First-principles data

We ran r2SCAN on HfMnAs2 [P-6m2] and found that its magnitude of m$_{s}$(Mn) with SOC is 3.85 μ_B.
When RaYCuCoO$_{5}$ [P4/nmm, tetragonal] is calculated with r²SCAN+U, the magnitude of m$_{s}$(Cu) with SOC is 0.59 μ_B and the magnitude of m$_{s}$(Co) with SOC is 2.71 μ_B.
When RuTa$_{2}$O$_{7}$F [Cmmm, orthorhombic] is calculated with r2SCAN, the magnitude of m$_{s}$(Ru) with SOC is 1.31 μ_B.
When FePt3 [P63/mmc] is calculated with r2SCAN, the magnitude of m$_{s}$(Fe) with SOC is 3.54 μ_B, the magnitude of m$_{s}$(Pt) with SOC is 0.48 μ_B and the total spin moment (SOC included) is 4.83 μB per formula unit.
We ran r2SCAN on K$_{2}$Ba$_{2}$NpO$_{6}$ [C2/m, monoclinic] and found that its magnitude of m$_{s}$(Np) with SOC is 0.95 μ_B and its total spin moment (SOC included) is 0.95 μB per formula unit.
When Ni$_{2}$Pd$_{6}$Pt [C2/m, monoclinic] is calculated with r2SCAN, the magnitude of m$_{s}$(Ni) with SOC is 1.17 μ_B, the magnitude of m$_{s}$(Pd) with SOC is 0.25 μ_B, the magnitude of m$_{s}$(Pt) with SOC is 0.29 μ_B and the total spin moment (SOC included) is 3.92 μB per formula unit.
We ran r2SCAN on HfNbV4 [F-43m] and found that its magnitude of m$_{s}$(V) with SOC is 0.27 μ_B and its total spin moment (SOC included) is 1.76 μB per formula unit.
When Mg$_{2}$Ir$_{3}$Sn [R-3m, rhombohedral] is calculated with r2SCAN, the magnitude of m$_{s}$(Ir) with SOC is 0.20 μ_B and the total spin moment (SOC included) is 0.62 μB per formula unit.
When NiIrGe [Pnma] is calculated with r2SCAN, the magnitude of m$_{s}$(Ni) with SOC is 0.23 μ_B and the total spin moment (SOC included) is 0.29 μB per formula unit.
We ran r2SCAN on FrOs$_{2}$O$_{6}$ [Fd-3m, cubic] and found that its magnitude of m$_{s}$(Os) with SOC is 0.58 μ_B.
When KAgPuCl$_{5}$ [C2/c, monoclinic] is calculated with r²SCAN+U, the magnitude of m$_{s}$(Pu) with SOC is 4.56 μ_B and the total spin moment (SOC included) is 4.86 μB per formula unit.
When Eu$_{2}$MgWO$_{6}$ [I4/m, tetragonal] is calculated with r2SCAN, the magnitude of m$_{s}$(Eu) with SOC is 6.61 μ_B, the magnitude of m$_{s}$(W) with SOC is 0.16 μ_B and the total spin moment (SOC included) is 13.94 μB per formula unit.
When Y$_{3}$CoPt [P2$_{1}$/c, monoclinic] is calculated with r2SCAN, the magnitude of m$_{s}$(Co) with SOC is 1.09 μ_B.
We ran r²SCAN+rVV10 on K$_{2}$Bi$_{2}$PaS$_{6}$ [C2/m, monoclinic] and found that its magnitude of m$_{s}$(Pa) with SOC is 0.81 μ_B and its total spin moment (SOC included) is 0.90 μB per formula unit.
When K₇US₆ [R3] is calculated with r²SCAN+rVV10, the magnitude of m$_{s}$(U) with SOC is 1.12 μ_B.
We ran r2SCAN on Na$_{2}$Sc$_{2}$NpS$_{6}$ [C2/m, monoclinic] and found that its magnitude of m$_{s}$(Np) with SOC is 2.75 μ_B.
We ran r²SCAN+U+rVV10 on NaTl3VCl6 [R-3m] and found that its magnitude of m$_{s}$(V) with SOC is 2.49 μ_B.
When Ni$_{2}$IrCu [Cmmm, orthorhombic] is calculated with r2SCAN, the magnitude of m$_{s}$(Ni) with SOC is 0.48 μ_B, the magnitude of m$_{s}$(Ir) with SOC is 0.26 μ_B and the total spin moment (SOC included) is 1.16 μB per formula unit.
When Sr2ScNpO6 [P21/c] is calculated with r²SCAN+U, the magnitude of m$_{s}$(Np) with SOC is 1.71 μ_B.
We ran r²SCAN+U on Ag$_{4}$Ni$_{3}$Sb$_{2}$O$_{10}$ [C2/m, monoclinic] and found that its magnitude of m$_{s}$(Ni) with SOC is 1.69 μ_B.
When Ba2CeReO6 [C2/m] is calculated with r²SCAN+U, the magnitude of m$_{s}$(Re) with SOC is 1.20 μ_B.
We ran r2SCAN on In$_{6}$IrO$_{12}$ [R-3, rhombohedral] and found that its magnitude of m$_{s}$(Ir) with SOC is 1.06 μ_B.
When Pd5Pt2 [C2/m] is calculated with r2SCAN, the magnitude of m$_{s}$(Pd) with SOC is 0.16 μ_B, the magnitude of m$_{s}$(Pt) with SOC is 0.19 μ_B and the total spin moment (SOC included) is 1.13 μB per formula unit.
When Ac2PuTe3 [Immm] is calculated with r²SCAN+rVV10, the magnitude of m$_{s}$(Pu) with SOC is 5.23 μ_B.